First-principles data

InGaSe2Te [Cm], -2.25% (001) biaxial strain, out-of-plane dimension fixed by HSE06+D3(BJ) (remark: doubtful: the run may have ended in a false, metastable or unconverged electronic or spin state) → calculated lowest direct bandgap 0.208 eV
ordered Sn1.5Si1.5Pb [Amm2] by HSE (remark: doubtful: the cell and its end members may not have kept one structure) → ΔH_mix relative to Sn5Si3 (Amm2) and Pb5Si3 (Amm2) 16.95 meV atom⁻¹
tricarbon disulfide [Cmce], P = 0.5 GPa by HSE06+D3 → calculated bandgap energy 2.65 eV
Ac2YTl3Te6 [C2/m], biaxial ε∥ = +1%, (010) plane by HSE → calculated bandgap energy 1.69 eV
BAl2P2As [P3m1] by MVS → effective mass of electrons 0.20 m0
CaLaCd2 [Fm-3m] by WC → electronic density of states near the Fermi level (within about 0.2 eV) 0.711 states/eV per atom, mean carrier speed at the Fermi energy 4.645 10⁵ m/s
cadmium metagermanate [R-3], in the ZnGeO3 lattice by r2SCAN+D3(BJ)-ATM (remark: without LO-TO splitting) → maximum zone-center phonon frequency (no LO-TO splitting) 826 cm-1
ordered Mg0.5Zn0.5S [P3m1], P = 8 GPa by mBEEF → atomic volume 19.3 Å³/atom
W2RuAl [Cmmm] by PET-OMAD-S (machine-learned potential) (remark: without LO-TO splitting) → maximum zone-center phonon frequency (no LO-TO splitting) 350 cm-1
ScAgAl [P-6m2] by optB88-vdW → formation enthalpy -0.41 eV atom⁻¹
MgLaNi2P2 [P-3m1], -1.5% (11-20) biaxial strain, out-of-plane dimension fixed by HSE → calculated bandgap energy 0.00 eV
ScIn2AlN4 [R-3m], +3.6% (0001) biaxial strain, out-of-plane dimension fixed by r²SCAN → calculated bandgap energy 1.72 eV
Ba5P4 [Cmce], biaxial ε∥ = +1.5%, (001) plane by GGA-PBEsol (remark: without LO-TO splitting) → maximum zone-center phonon frequency (no LO-TO splitting) 368 cm-1
MgZn3Hg2O6 [Pm] by SevenNet-l3i5+D3(BJ) (machine-learned potential) → maximum zone-centre vibrational frequency of the computational cell 692.1 cm-1, ΔH_mix relative to Zn2HgO3 (R-3m) and Mg2HgO3 (R-3m) 1.110 meV atom⁻¹
Ru5Ga [Cmmm] by r²SCAN → calculated bandgap energy 0.00 eV
CaMg5Se6 [C2/m] by HSE → calculated bandgap energy 3.03 eV
SnGe5S2Te4 [Cm], -2% axial strain in the [100] direction by r²SCAN (remark: doubtful: the cells may differ in a second way, such as a distortion that only some of them made, so their differences needn't come from the stated change) → D_calc 5.265 g/cm^3, ⟨dNN⟩ 2.644 Å, smallest first-neighbour distance of tellurium 2.788 Å, longest Te–neighbour distance in the first coordination sphere 3.808 Å, average strain perpendicular to the loading direction 3.421 %
ZrSnO4 [P21/c] by r²SCAN → mean Zr-site bond distance (CN = 6) 2.105 Å
CaYAgZn [F-43m] by PET-MAD-S 1.6 (machine-learned potential) (remark: without LO-TO splitting) → maximum zone-center phonon frequency (no LO-TO splitting) 194 cm-1
Sc2SnSe4 [Fd-3m], in the Sc2GeSe4 lattice by GLLB-SC → calculated lowest direct bandgap 1.203 eV
CaGeSe2 [Pm] by MACE-MPA-0 (machine-learned potential) → formation enthalpy -1.12 eV atom⁻¹
ordered NbSe0.75S0.25 [P-6m2], P = 15 GPa by v2-sregTM → calculated bandgap energy 0.00 eV
Mg2CuAlSe4 [I-42m] by PET-OMAD-S (machine-learned potential) → Voigt–Reuss–Hill shear modulus 19.23 GPa, Young's modulus (Voigt–Reuss–Hill average) 51.72 GPa, c11 70.53 GPa, c12 47.24 GPa, c13 47.68 GPa, c33 74.80 GPa
GaAl2Sb3 [C2221] by r²SCAN → Voigt–Reuss–Hill shear modulus 33.01 GPa, Young's modulus (Voigt–Reuss–Hill average) 82.53 GPa, Hill-averaged Poisson ratio 0.250, estimated Vickers hardness (empirical correlation) 4.985 GPa, longitudinal wave velocity of the polycrystalline aggregate 4.634 km s⁻¹